Computed values

DFT-r2SCAN run on amorphous In-Ga-Zn oxide (In:Ga:Zn = 1:3:6), H atom (neighbours Ga at 1.61 Å (which has 3 O), Zn at 1.76 Å (3 O); nearest O at 2.76 and 2.80 Å) at an O vacancy holding two H (charge 0; as two H on metals; the missing O was bonded to 1 Ga and 3 Zn; nearest metals Ga at 1.6 Å, Zn at 2.1 Å, Zn at 2.2 Å, Zn at 2.7 Å and Zn at 3.4 Å) (remark: such values missed their lab check, which had only other elements; a learned potential made the glass) finished: ²H quadrupole coupling C_Q (eQV_zz/h) = 0.076 MHz, η_Q = 0.30
DFT-r2SCAN run on amorphous indium zinc oxide with an atomic In:Zn ratio of 1:3, H atom (neighbours Zn at 1.62 Å (which has 3 O), Zn at 1.75 Å (3 O); nearest O at 2.51 and 2.81 Å) at an O vacancy with one H 3.2 Å away (charge -1; as H on metal; the missing O was bonded to 4 Zn; the metals nearest to the vacant site are Zn at 1.5 Å, Zn at 1.6 Å, Zn at 2.0 Å, Zn at 2.7 Å and Zn at 3.2 Å) (remark: such values missed their lab check, which had only other elements; a learned potential made the glass; it may ionize in a larger cell; metals trap two of the electrons, and in HSE06 such forms are almost never as stable as charge +1) finished: ²H quadrupole coupling C_Q (eQV_zz/h) = 0.051 MHz, η_Q = 0.61
LAK on r²SCAN geometries run on amorphous indium zinc oxide with an atomic In:Zn ratio of 5:1, H atom (neighbours In at 1.87 Å (which has 4 O), In at 2.04 Å (5 O); nearest O at 2.41 and 2.62 Å) at interstitial H (charge -1; as H on metal; nearest metals In at 1.9 Å, In at 2.0 Å, In at 2.8 Å, Zn at 3.0 Å and In at 3.2 Å) (remark: such values missed their lab check, which had only other elements; a learned potential made the glass; usually not the lowest form at this charge; includes a lasting rearrangement of the glass) finished: ²H quadrupole coupling C_Q (eQV_zz/h) = 0.058 MHz, η_Q = 0.10
LAK on r²SCAN geometries run on glassy In₂O₃, H atom (neighbours In at 2.05 Å (which has 4 O), In at 2.08 Å (5 O), In at 2.44 Å (5 O); nearest O at 2.56 and 2.65 Å) at interstitial H (charge -1; as H on metal; nearest metals In at 2.0 Å, In at 2.1 Å, In at 2.4 Å, In at 2.8 Å and In at 3.3 Å) (remark: such values missed their lab check, which had only other elements; a learned potential made the glass; usually not the lowest form at this charge) finished: ²H quadrupole coupling C_Q (eQV_zz/h) = -0.025 MHz, η_Q = 0.59
LAK on r²SCAN geometries run on amorphous gallium zinc oxide with an atomic Ga:Zn ratio of 2:1, H atom (neighbours Ga at 1.67 Å (which has 5 O), Zn at 1.75 Å (4 O); nearest O at 2.42 and 2.44 Å) at interstitial H (charge -1; as H on metal; nearest metals Ga at 1.7 Å, Zn at 1.8 Å, Ga at 2.2 Å, Zn at 3.0 Å and Ga at 3.1 Å) (remark: such values missed their lab check, which had only other elements; a learned potential made the glass; usually not the lowest form at this charge) finished: ²H quadrupole coupling C_Q (eQV_zz/h) = 0.082 MHz, η_Q = 0.25
DFT-r2SCAN run on amorphous multicomponent oxide with In, Ga and Zn cations in a mole ratio of 3:2:1, H atom (of a hydroxyl; nearest O at 0.992 and 1.71 Å; its O has In at 2.17 Å (which has 6 O), In at 2.19 Å (6 O), In at 2.34 Å (5 O)) at interstitial H (charge -1; as a hydroxyl; nearest metals In at 2.5 Å, In at 2.6 Å, Ga at 2.6 Å, In at 2.6 Å and In at 2.8 Å) (remark: such values missed their lab check, which had only other elements; a learned potential made the glass; it may ionize in a larger cell; metals trap two of the electrons, and in HSE06 such forms are almost never as stable as charge +1) finished: ²H quadrupole coupling C_Q (eQV_zz/h) = 0.207 MHz, η_Q = 0.05
DFT-r2SCAN run on amorphous gallium zinc oxide with an atomic Ga:Zn ratio of 1:1, H atom (of a hydroxyl; nearest O at 0.976 and 2.14 Å; its O has Zn at 1.92 Å (which has 4 O), Zn at 2.11 Å (4 O), Zn at 2.21 Å (4 O)) at interstitial H (charge +1; as a hydroxyl; nearest metals Zn at 2.4 Å, Zn at 2.4 Å, Zn at 2.4 Å, Zn at 2.7 Å and Ga at 2.7 Å) (remark: such values missed their lab check, which had only other elements; a learned potential made the glass) finished: ²H quadrupole coupling C_Q (eQV_zz/h) = 0.267 MHz, η_Q = 0.06
HSE06 on r²SCAN geometries run on amorphous multicomponent oxide with In, Ga and Zn cations in a mole ratio of 3:1:1, H atom (of a hydroxyl; nearest O at 1.013 and 1.58 Å; its O has Zn at 2.01 Å (which has 4 O), In at 2.12 Å (4 O), Zn at 2.18 Å (5 O)) at interstitial H (charge -1; as a hydroxyl; nearest metals In at 2.3 Å, Zn at 2.3 Å, Zn at 2.6 Å, In at 2.7 Å and In at 2.8 Å) (remark: such values missed their lab check, which had only other elements; a learned potential made the glass; it may ionize in a larger cell; metals trap two of the electrons, and in HSE06 such forms are almost never as stable as charge +1) finished: ²H quadrupole coupling C_Q (eQV_zz/h) = 0.165 MHz, η_Q = 0.08
HSE06 on r²SCAN geometries run on amorphous indium zinc oxide with an atomic In:Zn ratio of 1:2, H atom (of a hydroxyl; nearest O at 0.973 and 1.93 Å; its O has In at 2.22 Å (which has 6 O), In at 2.26 Å (6 O), Zn at 2.29 Å (5 O)) at interstitial H (charge +1; as a hydroxyl; nearest metals Zn at 2.3 Å, Zn at 2.5 Å, In at 2.7 Å, In at 2.7 Å and In at 2.7 Å) (remark: such values missed their lab check, which had only other elements; a learned potential made the glass) finished: ²H quadrupole coupling C_Q (eQV_zz/h) = 0.272 MHz, η_Q = 0.06
LAK on r²SCAN geometries run on amorphous multicomponent oxide with In, Ga and Zn cations in a mole ratio of 5:1:6, H atom (neighbours Zn at 1.58 Å (which has 3 O); nearest O at 2.62 and 2.66 Å) at interstitial H (charge -1; as H on metal; nearest metals Zn at 1.6 Å, In at 2.6 Å, Zn at 2.7 Å, Ga at 3.1 Å and Zn at 3.1 Å) (remark: such values missed their lab check, which had only other elements; a learned potential made the glass; usually not the lowest form at this charge; includes a lasting rearrangement of the glass) finished: ²H quadrupole coupling C_Q (eQV_zz/h) = 0.063 MHz, η_Q = 0.14
DFT-r2SCAN run on amorphous indium gallium oxide with an atomic In:Ga ratio of 1:5, H atom (of a hydroxyl; nearest O at 1.013 and 1.61 Å; its O has Ga at 1.88 Å (which has 3 O), Ga at 1.90 Å (4 O)) at an O vacancy holding two H (charge +2; as one H on metal and a hydroxyl; the missing O was bonded to 1 In and 2 Ga; nearest metals Ga at 1.8 Å, Ga at 1.9 Å, In at 2.5 Å, Ga at 3.2 Å and Ga at 3.6 Å) (remark: such values missed their lab check, which had only other elements; a learned potential made the glass) finished: ²H quadrupole coupling C_Q (eQV_zz/h) = 0.166 MHz, η_Q = 0.16
HSE06 on r²SCAN geometries run on amorphous gallium zinc oxide with an atomic Ga:Zn ratio of 5:1, H atom (neighbours Ga at 1.55 Å (which has 4 O); nearest O at 2.37 and 2.39 Å) at interstitial H (charge -1; as H on metal; nearest metals Ga at 1.5 Å, Ga at 2.4 Å, Ga at 2.6 Å, Ga at 3.0 Å and Ga at 3.1 Å) (remark: such values missed their lab check, which had only other elements; a learned potential made the glass; usually not the lowest form at this charge) finished: ²H quadrupole coupling C_Q (eQV_zz/h) = 0.080 MHz, η_Q = 0.03
LAK on r²SCAN geometries run on amorphous multicomponent oxide with In, Ga and Zn cations in a mole ratio of 10:1:1, H atom (neighbours In at 1.73 Å (which has 3 O); nearest O at 2.56 and 3.03 Å) at an O vacancy holding one H (charge +1; as H on metal; the missing O was bonded to 4 In; nearest metals In at 2.0 Å, In at 2.5 Å, In at 2.6 Å, In at 3.4 Å and In at 4.2 Å) (remark: such values missed their lab check, which had only other elements; a learned potential made the glass) finished: ²H quadrupole coupling C_Q (eQV_zz/h) = 0.064 MHz, η_Q = 0.02
DFT-r2SCAN run on amorphous Ga2O3, H atom (neighbours Ga at 1.57 Å (which has 4 O); nearest O at 2.50 and 2.64 Å) at interstitial H (charge -1; as H on metal; nearest metals Ga at 1.6 Å, Ga at 2.5 Å, Ga at 3.0 Å, Ga at 3.2 Å and Ga at 3.3 Å) (remark: such values missed their lab check, which had only other elements; a learned potential made the glass; usually not the lowest form at this charge; includes a lasting rearrangement of the glass) finished: ²H quadrupole coupling C_Q (eQV_zz/h) = 0.073 MHz, η_Q = 0.02
DFT-r2SCAN run on amorphous Ga-Zn oxide (Ga:Zn = 1:5), H atom (neighbours Zn at 1.69 Å (which has 3 O), Zn at 1.74 Å (3 O); nearest O at 2.42 and 2.66 Å) at an O vacancy holding one H (charge -1; as H on metal; the missing O was bonded to 1 Ga and 3 Zn; nearest metals Ga at 1.6 Å, Zn at 1.7 Å, Zn at 2.1 Å, Zn at 2.2 Å and Zn at 3.0 Å) (remark: such values missed their lab check, which had only other elements; a learned potential made the glass; it may ionize in a larger cell; metals trap two of the electrons, and in HSE06 such forms are almost never as stable as charge +1) finished: ²H quadrupole coupling C_Q (eQV_zz/h) = 0.050 MHz, η_Q = 0.22
LAK on r²SCAN geometries run on amorphous multicomponent oxide with In, Ga and Zn cations in a mole ratio of 3:1:2, H atom (neighbours In at 1.98 Å (which has 4 O), In at 2.08 Å (5 O); nearest O at 2.53 and 2.58 Å) at an O vacancy with one H 3.3 Å away (charge -1; as H on metal; the missing O was bonded to 3 In and 1 Zn; the metals nearest to the vacant site are In at 1.7 Å, In at 2.1 Å, In at 2.5 Å, In at 2.7 Å and Zn at 3.7 Å) (remark: such values missed their lab check, which had only other elements; a learned potential made the glass; it may ionize in a larger cell; metals trap two of the electrons, and in HSE06 such forms are almost never as stable as charge +1) finished: ²H quadrupole coupling C_Q (eQV_zz/h) = 0.038 MHz, η_Q = 0.14
DFT-r2SCAN run on amorphous multicomponent oxide with In, Ga and Zn cations in a mole ratio of 2:1:3, H atom (neighbours Zn at 1.70 Å (which has 3 O), Zn at 1.80 Å (3 O); nearest O at 2.71 and 2.83 Å) at an O vacancy holding one H (charge -1; as H on metal; the missing O was bonded to 2 In and 2 Zn; nearest metals Zn at 1.8 Å, Zn at 1.9 Å, In at 2.4 Å, In at 3.1 Å and Zn at 3.5 Å) (remark: such values missed their lab check, which had only other elements; a learned potential made the glass; the structure isn't a minimum in HSE06; it may ionize in a larger cell; metals trap two of the electrons, and in HSE06 such forms are almost never as stable as charge +1) finished: ²H quadrupole coupling C_Q (eQV_zz/h) = 0.045 MHz, η_Q = 0.27
LAK on r²SCAN geometries run on amorphous multicomponent oxide with In, Ga and Zn cations in a mole ratio of 1:4:1, H atom (neighbours Ga at 1.66 Å (which has 4 O), Ga at 1.76 Å (4 O); nearest O at 2.27 and 2.28 Å) at interstitial H (charge -1; as H on metal; nearest metals Ga at 1.7 Å, Ga at 1.8 Å, Ga at 2.6 Å, Zn at 2.7 Å and In at 3.1 Å) (remark: such values missed their lab check, which had only other elements; a learned potential made the glass; usually not the lowest form at this charge) finished: ²H quadrupole coupling C_Q (eQV_zz/h) = 0.096 MHz, η_Q = 0.09
LAK on r²SCAN geometries run on amorphous indium gallium oxide with an atomic In:Ga ratio of 1:2, H atom (neighbours Ga at 1.80 Å (which has 4 O), In at 1.96 Å (5 O), In at 2.10 Å (5 O); nearest O at 2.40 and 2.40 Å) at interstitial H (charge -1; as H on metal; nearest metals Ga at 1.8 Å, In at 2.0 Å, In at 2.1 Å, Ga at 3.0 Å and Ga at 3.6 Å) (remark: such values missed their lab check, which had only other elements; a learned potential made the glass; usually not the lowest form at this charge; the sign means little, as η is near 1) finished: ²H quadrupole coupling C_Q (eQV_zz/h) = 0.047 MHz, η_Q = 0.93
HSE06 on r²SCAN geometries run on amorphous indium zinc oxide with an atomic In:Zn ratio of 1:5, H atom (neighbours Zn at 1.69 Å (which has 3 O), Zn at 1.76 Å (3 O); nearest O at 2.71 and 2.80 Å) at an O vacancy holding two H (charge +2; as one H on metal and a hydroxyl; the missing O was bonded to 2 In and 2 Zn; nearest metals Zn at 1.9 Å, Zn at 1.9 Å, In at 2.6 Å, In at 2.9 Å and Zn at 3.3 Å) (remark: such values missed their lab check, which had only other elements; a learned potential made the glass) finished: ²H quadrupole coupling C_Q (eQV_zz/h) = 0.057 MHz, η_Q = 0.22
LAK on r²SCAN geometries run on amorphous In-Zn oxide (In:Zn = 1:1), H atom (neighbours Zn at 1.74 Å (which has 4 O), Zn at 1.78 Å (3 O); nearest O at 2.52 and 2.89 Å) at an O vacancy with one H 2.3 Å away (charge -1; as H on metal; the missing O was bonded to 1 In and 3 Zn; the metals nearest to the vacant site are In at 1.9 Å, Zn at 2.0 Å, Zn at 2.2 Å, Zn at 2.2 Å and In at 3.0 Å) (remark: such values missed their lab check, which had only other elements; a learned potential made the glass; it may ionize in a larger cell; metals trap two of the electrons, and in HSE06 such forms are almost never as stable as charge +1; the sign means little, as η is near 1) finished: ²H quadrupole coupling C_Q (eQV_zz/h) = -0.034 MHz, η_Q = 0.88
LAK on r²SCAN geometries run on amorphous indium gallium oxide with an atomic In:Ga ratio of 1:1, H atom (neighbours In at 1.76 Å (which has 3 O), In at 1.99 Å (5 O); nearest O at 2.53 and 2.69 Å) at an O vacancy holding one H (charge +1; as H on metal; the missing O was bonded to 3 In and 1 Ga; nearest metals In at 2.5 Å, In at 2.5 Å, In at 2.7 Å, Ga at 2.7 Å and In at 3.0 Å) (remark: such values missed their lab check, which had only other elements; a learned potential made the glass; includes a lasting rearrangement of the glass) finished: ²H quadrupole coupling C_Q (eQV_zz/h) = 0.067 MHz, η_Q = 0.31
DFT-r2SCAN run on amorphous multicomponent oxide with In, Ga and Zn cations in a mole ratio of 4:1:1, H atom (neighbours In at 1.85 Å (which has 5 O), In at 1.97 Å (5 O); nearest O at 2.46 and 2.50 Å) at an O vacancy with one H 3.7 Å away (charge -1; as H on metal; the missing O was bonded to 4 In; the metals nearest to the vacant site are Ga at 1.7 Å, In at 1.7 Å, In at 1.8 Å, In at 3.2 Å and Zn at 3.6 Å) (remark: such values missed their lab check, which had only other elements; a learned potential made the glass; it may ionize in a larger cell; metals trap two of the electrons, and in HSE06 such forms are almost never as stable as charge +1) finished: ²H quadrupole coupling C_Q (eQV_zz/h) = 0.061 MHz, η_Q = 0.05
HSE06 on r²SCAN geometries run on amorphous In-Ga oxide (In:Ga = 3:1), H atom (of a hydroxyl; nearest O at 0.991 and 1.64 Å; its O has Ga at 1.88 Å (which has 5 O), In at 2.16 Å (6 O), In at 2.63 Å (6 O)) at interstitial H (charge -1; as a hydroxyl; nearest metals Ga at 2.3 Å, Ga at 2.4 Å, In at 2.8 Å, In at 3.0 Å and In at 3.1 Å) (remark: such values missed their lab check, which had only other elements; a learned potential made the glass; it may ionize in a larger cell; metals trap two of the electrons, and in HSE06 such forms are almost never as stable as charge +1) finished: ²H quadrupole coupling C_Q (eQV_zz/h) = 0.209 MHz, η_Q = 0.09
DFT-r2SCAN run on amorphous indium zinc oxide with an atomic In:Zn ratio of 2:1, H atom (neighbours Zn at 1.70 Å (which has 3 O), In at 1.93 Å (4 O); nearest O at 2.88 and 2.98 Å) at an O vacancy holding one H (charge +1; as H on metal; the missing O was bonded to 1 In and 2 Zn; nearest metals Zn at 1.9 Å, In at 1.9 Å, Zn at 2.4 Å, In at 3.4 Å and In at 3.5 Å) (remark: such values missed their lab check, which had only other elements; a learned potential made the glass) finished: ²H quadrupole coupling C_Q (eQV_zz/h) = 0.069 MHz, η_Q = 0.11
DFT-r2SCAN run on amorphous InGaZnO4 of low density (4.75 g/cm³), H atom (of a hydroxyl; nearest O at 0.972 and 2.32 Å; its O has Ga at 2.05 Å (which has 5 O), Zn at 2.15 Å (4 O), In at 2.33 Å (5 O)) at interstitial H (charge +1; as a hydroxyl; nearest metals Ga at 2.4 Å, Zn at 2.6 Å, In at 2.7 Å, Ga at 3.2 Å and Zn at 3.3 Å) (remark: such values missed their lab check, which had only other elements; a learned potential made the glass; includes a lasting rearrangement of the glass) finished: ²H quadrupole coupling C_Q (eQV_zz/h) = 0.282 MHz, η_Q = 0.03
DFT-r2SCAN run on amorphous multicomponent oxide with In, Ga and Zn cations in a mole ratio of 2:1:2, H atom (neighbours In at 1.92 Å (which has 5 O), In at 1.92 Å (4 O); nearest O at 2.52 and 2.71 Å) at an O vacancy holding one H (charge -1; as H on metal; the missing O was bonded to 3 In and 1 Ga; nearest metals Ga at 1.8 Å, In at 2.2 Å, In at 2.4 Å, In at 2.5 Å and Ga at 3.4 Å) (remark: such values missed their lab check, which had only other elements; a learned potential made the glass; it may ionize in a larger cell; metals trap two of the electrons, and in HSE06 such forms are almost never as stable as charge +1; the sign means little, as η is near 1) finished: ²H quadrupole coupling C_Q (eQV_zz/h) = -0.034 MHz, η_Q = 0.92
DFT-r2SCAN run on amorphous multicomponent oxide with In, Ga and Zn cations in a mole ratio of 2:3:1, H atom (of a hydroxyl; nearest O at 0.997 and 1.75 Å; its O has Ga at 1.91 Å (which has 4 O), In at 2.29 Å (6 O), In at 2.52 Å (4 O)) at interstitial H (charge -1; as a hydroxyl; nearest metals Ga at 2.3 Å, Ga at 2.3 Å, Ga at 2.7 Å, In at 2.8 Å and In at 2.9 Å) (remark: such values missed their lab check, which had only other elements; a learned potential made the glass; metals trap two of the electrons, and in HSE06 such forms are almost never as stable as charge +1) finished: ²H quadrupole coupling C_Q (eQV_zz/h) = 0.201 MHz, η_Q = 0.10
DFT-r2SCAN run on amorphous multicomponent oxide with In, Ga and Zn cations in a mole ratio of 1:2:1, H atom (neighbours Zn at 1.62 Å (which has 3 O), In at 1.80 Å (5 O); nearest O at 2.64 and 2.72 Å; H at 1.90 Å) at an O vacancy holding two H (charge 0; as two H on metals; the missing O was bonded to 2 In, 1 Ga and 1 Zn; nearest metals Zn at 2.1 Å, In at 2.2 Å, Ga at 2.3 Å, In at 2.4 Å and In at 3.3 Å) (remark: such values missed their lab check, which had only other elements; a learned potential made the glass) finished: ²H quadrupole coupling C_Q (eQV_zz/h) = 0.093 MHz, η_Q = 0.15
LAK on r²SCAN geometries run on amorphous multicomponent oxide with In, Ga and Zn cations in a mole ratio of 5:1:3, H atom (neighbours Zn at 1.68 Å (which has 4 O), In at 1.89 Å (5 O); nearest O at 2.40 and 2.60 Å) at interstitial H (charge -1; as H on metal; nearest metals Zn at 1.7 Å, In at 1.9 Å, Zn at 2.6 Å, In at 3.2 Å and In at 3.3 Å) (remark: such values missed their lab check, which had only other elements; a learned potential made the glass; usually not the lowest form at this charge; includes a lasting rearrangement of the glass) finished: ²H quadrupole coupling C_Q (eQV_zz/h) = 0.065 MHz, η_Q = 0.29
LAK on r²SCAN geometries run on amorphous gallium zinc oxide with an atomic Ga:Zn ratio of 1:2, H atom (neighbours Zn at 1.63 Å (which has 3 O), Zn at 1.69 Å (3 O); nearest O at 2.29 and 2.58 Å) at an O vacancy with one H 3.9 Å away (charge -1; as H on metal; the missing O was bonded to 4 Zn; the metals nearest to the vacant site are Zn at 1.6 Å, Zn at 1.8 Å, Zn at 1.9 Å, Zn at 2.1 Å and Zn at 2.9 Å) (remark: such values missed their lab check, which had only other elements; a learned potential made the glass; it may ionize in a larger cell; metals trap two of the electrons, and in HSE06 such forms are almost never as stable as charge +1) finished: ²H quadrupole coupling C_Q (eQV_zz/h) = -0.052 MHz, η_Q = 0.78